Computed values

Calculations on CoAl4B2O10 (P21/c, no. 14) with r²SCAN+U yield a vibrational free energy (50 K) of 101 meV/atom, a vibrational free energy (100 K) of 100 meV/atom, a vibrational free energy (200 K) of 97 meV/atom, a vibrational free energy (298 K) of 89 meV/atom, a vibrational free energy (600 K) of 35 meV/atom and a vibrational free energy (1000 K) of -88 meV/atom.
With r²SCAN+rVV10, we obtain for Mg2HgZnSe4 (I-42m, no. 121) a vibrational free energy (50 K) of 29 meV/atom, a vibrational free energy (100 K) of 23 meV/atom, a vibrational free energy (200 K) of 0.0 meV/atom, a vibrational free energy (298 K) of -34 meV/atom, a vibrational free energy (600 K) of -181 meV/atom and a vibrational free energy (1000 K) of -435 meV/atom.
With r2SCAN, we obtain for Zn2ScSbO6 (R3, no. 146) a vibrational free energy (50 K) of 66 meV/atom, a vibrational free energy (100 K) of 64 meV/atom, a vibrational free energy (200 K) of 55 meV/atom, a vibrational free energy (298 K) of 39 meV/atom, a vibrational free energy (600 K) of -47 meV/atom and a vibrational free energy (1000 K) of -217 meV/atom.
Calculations on rhombohedral AgTaO3 (R3c, no. 161) with r2SCAN yield a vibrational free energy (50 K) of 53 meV/atom, a vibrational free energy (100 K) of 50 meV/atom, a vibrational free energy (200 K) of 35 meV/atom, a vibrational free energy (298 K) of 12 meV/atom, a vibrational free energy (600 K) of -98 meV/atom and a vibrational free energy (1000 K) of -301 meV/atom.
Calculations on BaAu2GeSe4 (I222, no. 23) with r²SCAN+rVV10 yield a vibrational free energy (50 K) of 21 meV/atom, a vibrational free energy (100 K) of 13 meV/atom, a vibrational free energy (200 K) of -16 meV/atom, a vibrational free energy (298 K) of -57 meV/atom, a vibrational free energy (600 K) of -225 meV/atom and a vibrational free energy (1000 K) of -508 meV/atom.
With r2SCAN, we obtain for NaTmS2 (R-3m) a vibrational free energy (50 K) of 33 meV/atom, a vibrational free energy (100 K) of 30 meV/atom, a vibrational free energy (200 K) of 13 meV/atom, a vibrational free energy (298 K) of -15 meV/atom, a vibrational free energy (600 K) of -142 meV/atom and a vibrational free energy (1000 K) of -371 meV/atom.
Calculations on Ba5Ru2O9(O2) (C2/c, no. 15) with r2SCAN yield a vibrational free energy (50 K) of 52 meV/atom, a vibrational free energy (100 K) of 48 meV/atom, a vibrational free energy (200 K) of 33 meV/atom, a vibrational free energy (298 K) of 10 meV/atom, a vibrational free energy (600 K) of -102 meV/atom and a vibrational free energy (1000 K) of -307 meV/atom.
With r2SCAN, we obtain for Ca2CuO2F2 (I4/mmm, no. 139) a vibrational free energy (50 K) of 52 meV/atom, a vibrational free energy (100 K) of 50 meV/atom, a vibrational free energy (200 K) of 41 meV/atom, a vibrational free energy (298 K) of 22 meV/atom, a vibrational free energy (600 K) of -74 meV/atom and a vibrational free energy (1000 K) of -260 meV/atom.
Calculations on Ni2MnSnO6 (R3, no. 146) with r²SCAN+U yield a vibrational free energy (50 K) of 70 meV/atom, a vibrational free energy (100 K) of 70 meV/atom, a vibrational free energy (200 K) of 63 meV/atom, a vibrational free energy (298 K) of 50 meV/atom, a vibrational free energy (600 K) of -27 meV/atom and a vibrational free energy (1000 K) of -183 meV/atom.
Calculations on Sn3As4 (P-43m, no. 215) with r²SCAN+rVV10 yield a vibrational free energy (50 K) of 26 meV/atom, a vibrational free energy (100 K) of 20 meV/atom, a vibrational free energy (200 K) of -4 meV/atom, a vibrational free energy (298 K) of -38 meV/atom, a vibrational free energy (600 K) of -189 meV/atom and a vibrational free energy (1000 K) of -448 meV/atom.
With r²SCAN+rVV10, we obtain for CuAuIn2Te4 (I-4, no. 82) a vibrational free energy (50 K) of 18 meV/atom, a vibrational free energy (100 K) of 10 meV/atom, a vibrational free energy (200 K) of -21 meV/atom, a vibrational free energy (298 K) of -64 meV/atom, a vibrational free energy (600 K) of -239 meV/atom and a vibrational free energy (1000 K) of -530 meV/atom.
With r2SCAN, we obtain for LaAsP4 (P21/m, no. 11) a vibrational free energy (50 K) of 44 meV/atom, a vibrational free energy (100 K) of 41 meV/atom, a vibrational free energy (200 K) of 25 meV/atom, a vibrational free energy (298 K) of 0.0 meV/atom, a vibrational free energy (600 K) of -117 meV/atom and a vibrational free energy (1000 K) of -329 meV/atom.
Calculations on ScPSe2S2 (P-1, no. 2) with r²SCAN+rVV10 yield a vibrational free energy (50 K) of 42 meV/atom, a vibrational free energy (100 K) of 38 meV/atom, a vibrational free energy (200 K) of 22 meV/atom, a vibrational free energy (298 K) of -4 meV/atom, a vibrational free energy (600 K) of -125 meV/atom and a vibrational free energy (1000 K) of -344 meV/atom.
Calculations on Ba3ZnO4 (R-3c, no. 167) with r2SCAN yield a vibrational free energy (50 K) of 38 meV/atom, a vibrational free energy (100 K) of 34 meV/atom, a vibrational free energy (200 K) of 16 meV/atom, a vibrational free energy (298 K) of -13 meV/atom, a vibrational free energy (600 K) of -141 meV/atom and a vibrational free energy (1000 K) of -369 meV/atom.
Calculations on Sr2MnUO6 (P21/c, no. 14) with r²SCAN+U yield a vibrational free energy (50 K) of 51 meV/atom, a vibrational free energy (100 K) of 48 meV/atom, a vibrational free energy (200 K) of 36 meV/atom, a vibrational free energy (298 K) of 14 meV/atom, a vibrational free energy (600 K) of -91 meV/atom and a vibrational free energy (1000 K) of -287 meV/atom.
With r²SCAN+rVV10, we obtain for Rb2ZnGeSe4 (I-42m, no. 121) a vibrational free energy (50 K) of 23 meV/atom, a vibrational free energy (100 K) of 17 meV/atom, a vibrational free energy (200 K) of -9 meV/atom, a vibrational free energy (298 K) of -46 meV/atom, a vibrational free energy (600 K) of -203 meV/atom and a vibrational free energy (1000 K) of -471 meV/atom.
Calculations on IrF3 (R-3c, no. 167) with r2SCAN yield a vibrational free energy (50 K) of 60 meV/atom, a vibrational free energy (100 K) of 58 meV/atom, a vibrational free energy (200 K) of 47 meV/atom, a vibrational free energy (298 K) of 29 meV/atom, a vibrational free energy (600 K) of -66 meV/atom and a vibrational free energy (1000 K) of -247 meV/atom.
Calculations on Sc2Ti4O9 (Cc, no. 9) with r²SCAN+U yield a vibrational free energy (50 K) of 68 meV/atom, a vibrational free energy (100 K) of 67 meV/atom, a vibrational free energy (200 K) of 61 meV/atom, a vibrational free energy (298 K) of 48 meV/atom, a vibrational free energy (600 K) of -29 meV/atom and a vibrational free energy (1000 K) of -186 meV/atom.
With r2SCAN, we obtain for Cu2InGaSe4 (I-4, no. 82) a vibrational free energy (50 K) of 26 meV/atom, a vibrational free energy (100 K) of 21 meV/atom, a vibrational free energy (200 K) of -2 meV/atom, a vibrational free energy (298 K) of -36 meV/atom, a vibrational free energy (600 K) of -184 meV/atom and a vibrational free energy (1000 K) of -440 meV/atom.
With r2SCAN, we obtain for Mn(H2PO2)2 (R-3, no. 148) a vibrational free energy (50 K) of 143 meV/atom, a vibrational free energy (100 K) of 140 meV/atom, a vibrational free energy (200 K) of 130 meV/atom, a vibrational free energy (298 K) of 115 meV/atom, a vibrational free energy (600 K) of 41 meV/atom and a vibrational free energy (1000 K) of -100 meV/atom.
Calculations on CaAg2Ge2 (I4/mmm, no. 139) with r2SCAN yield a vibrational free energy (50 K) of 23 meV/atom, a vibrational free energy (100 K) of 17 meV/atom, a vibrational free energy (200 K) of -8 meV/atom, a vibrational free energy (298 K) of -44 meV/atom, a vibrational free energy (600 K) of -200 meV/atom and a vibrational free energy (1000 K) of -466 meV/atom.
With r2SCAN, we obtain for Ca4Ag3F12 (Im-3) a vibrational free energy (50 K) of 37 meV/atom, a vibrational free energy (100 K) of 33 meV/atom, a vibrational free energy (200 K) of 15 meV/atom, a vibrational free energy (298 K) of -13 meV/atom, a vibrational free energy (600 K) of -142 meV/atom and a vibrational free energy (1000 K) of -370 meV/atom.
Calculations on Ba5Ti2N6 (P-1, no. 2) with r2SCAN yield a vibrational free energy (50 K) of 49 meV/atom, a vibrational free energy (100 K) of 45 meV/atom, a vibrational free energy (200 K) of 28 meV/atom, a vibrational free energy (298 K) of 3 meV/atom, a vibrational free energy (600 K) of -115 meV/atom and a vibrational free energy (1000 K) of -328 meV/atom.
With r²SCAN+rVV10, we obtain for CuIn3Sb2Te2 (P-4m2, no. 115) a vibrational free energy (50 K) of 20 meV/atom, a vibrational free energy (100 K) of 13 meV/atom, a vibrational free energy (200 K) of -16 meV/atom, a vibrational free energy (298 K) of -55 meV/atom, a vibrational free energy (600 K) of -222 meV/atom and a vibrational free energy (1000 K) of -503 meV/atom.
Calculations on Na3AgS2 (Ibam, no. 72) with r2SCAN yield a vibrational free energy (50 K) of 30 meV/atom, a vibrational free energy (100 K) of 26 meV/atom, a vibrational free energy (200 K) of 6 meV/atom, a vibrational free energy (298 K) of -26 meV/atom, a vibrational free energy (600 K) of -164 meV/atom and a vibrational free energy (1000 K) of -406 meV/atom.
With r2SCAN, we obtain for trirutile MgSb2O6 a vibrational free energy (50 K) of 77 meV/atom, a vibrational free energy (100 K) of 77 meV/atom, a vibrational free energy (200 K) of 70 meV/atom, a vibrational free energy (298 K) of 58 meV/atom, a vibrational free energy (600 K) of -14 meV/atom and a vibrational free energy (1000 K) of -164 meV/atom.
Calculations on Ba2MnS3 (Pnma, no. 62) with r²SCAN+rVV10 yield a vibrational free energy (50 K) of 29 meV/atom, a vibrational free energy (100 K) of 25 meV/atom, a vibrational free energy (200 K) of 5 meV/atom, a vibrational free energy (298 K) of -27 meV/atom, a vibrational free energy (600 K) of -166 meV/atom and a vibrational free energy (1000 K) of -409 meV/atom.
With r2SCAN, we obtain for Mn2TiSe4 (Cm, no. 8) a vibrational free energy (50 K) of 26 meV/atom, a vibrational free energy (100 K) of 21 meV/atom, a vibrational free energy (200 K) of 0.0 meV/atom, a vibrational free energy (298 K) of -33 meV/atom, a vibrational free energy (600 K) of -178 meV/atom and a vibrational free energy (1000 K) of -430 meV/atom.
With r2SCAN, we obtain for kullerudite (NiSe2) a vibrational free energy (50 K) of 29 meV/atom, a vibrational free energy (100 K) of 26 meV/atom, a vibrational free energy (200 K) of 7 meV/atom, a vibrational free energy (298 K) of -22 meV/atom, a vibrational free energy (600 K) of -157 meV/atom and a vibrational free energy (1000 K) of -394 meV/atom.
With r2SCAN, we obtain for TiAs2O7 (C2/c, no. 15) a vibrational free energy (50 K) of 79 meV/atom, a vibrational free energy (100 K) of 77 meV/atom, a vibrational free energy (200 K) of 69 meV/atom, a vibrational free energy (298 K) of 54 meV/atom, a vibrational free energy (600 K) of -25 meV/atom and a vibrational free energy (1000 K) of -183 meV/atom.
Calculations on InGaWO6 (P-31c) with r2SCAN yield a vibrational free energy (50 K) of 69 meV/atom, a vibrational free energy (100 K) of 68 meV/atom, a vibrational free energy (200 K) of 59 meV/atom, a vibrational free energy (298 K) of 43 meV/atom, a vibrational free energy (600 K) of -40 meV/atom and a vibrational free energy (1000 K) of -207 meV/atom.
With r2SCAN, we obtain for Au3O4 (P21/c, no. 14) a vibrational free energy (50 K) of 56 meV/atom, a vibrational free energy (100 K) of 53 meV/atom, a vibrational free energy (200 K) of 39 meV/atom, a vibrational free energy (298 K) of 17 meV/atom, a vibrational free energy (600 K) of -88 meV/atom and a vibrational free energy (1000 K) of -283 meV/atom.